Calculated properties

Ca2PdIn3 in P6_3/mmc, no. 194 by DFT-r2SCAN -> shear modulus 35.2 GPa, Young's modulus 88.4 GPa, Poisson ratio 0.25, density 6.16 g/cm³, hydrostatic bulk modulus 59.7 GPa, universal anisotropy index 0.10